Simulation summary

## beta-trigermanium tetranitride (P6_3/m, No. 176), (0001)-oriented surface, 7.8 Å film
DFT-PBEsol results
electron affinity: 5.37 eV

## rutile ruthenium oxide, (100)-oriented surface, 11.2 Å film
WC results
work function: 5.66 eV
measured: RuO2 (P42/mnm): work function 4.95 eV (uniformly oxidised above 600 C)

## PtCu2 (P21/m), (010) surface, 5.4 Å film
DFT-PBEsol results
density of states within about 0.2 eV of the Fermi level: 0.499 states/eV per atom

## cubic CoFeRuSi (F-43m, No. 216), (110)-oriented surface, 8.0 Å film
DFT (LDA) results
mean distance to the nearest neighbour: 2.391 Å
distance between the film's outermost nuclei: 6.134 Å
shortest distance between two atoms: 2.322 Å

## trigonal strontium cerium oxide (P3m1, No. 156), (11-20)-oriented surface, 5.7 Å film
DFT-PBEsol results
ionization potential: 4.24 eV

## monoclinic ZnMg4O5 (C2/m, No. 12), (100)-oriented surface, 12.9 Å film
DFT-r2SCAN results
surface energy: 3.34 J/m²

## trigonal cadmium germanium nitride (P3m1, No. 156)
PET-OMAD-S (machine-learned potential) results
bulk modulus: 127 GPa

## C40 TaSi2 (P6222)
DFT-PBEsol results
density of states within about 0.2 eV of the Fermi level: 0.367 states/eV per atom

## trigonal Sn2Si6C7Ge (P3m1, No. 156), neutral silicon monovacancy (site 1 of 6), 48-atom cell
DFT-PBE results
density of states within about 0.4 eV of the Fermi level: 0.186 states/eV per atom

## tetragonal SnMg2SiN4 (I-4, No. 82), neutral magnesium antisite on the silicon site, 32-atom cell
DFT (LDA) results
net spin moment of the cell: 2 μB
largest spin moment on one atom: 0.227 μB

## rhombohedral Ga3In2As5 (R3m, No. 160), (11-20)-oriented surface, 8.2 Å film
DFT-PBE results
calculated smallest direct gap: 1.103 eV
measured: Ga0.6In0.4As (alloy, F-43m): band gap 0.9 eV (polycrystal, direct, n-type, extrapolated to 0 K, optical absorption)

## cubic nickel (Fm-3m, No. 225), (110)-oriented surface, 18.4 Å film
DFT-PBEsol results
work function: 4.64 eV
measured: work function 5.04 eV (fcc, single crystal, (110) face, photoemission)

## orthorhombic nickel diantimonide (Pnnm, No. 58), (010)-oriented surface, 12.8 Å film
DFT-r2SCAN results
density of states within about 0.2 eV of the Fermi level: 0.514 states/eV per atom

## rhombohedral Al5N2P2As (R3m, No. 160), (11-20)-oriented surface, 5.4 Å film
RPBE results
electron affinity: 4.38 eV

## monoclinic LaAu3SiAl (P2/m, No. 10)
DFT-r2SCAN results
density of states within about 0.4 eV of the Fermi level: 0.345 states/eV per atom

## HfTi2N3 (I4/mmm)
DFT-PBE results
density of states within about 0.2 eV of the Fermi level: 0.365 states/eV per atom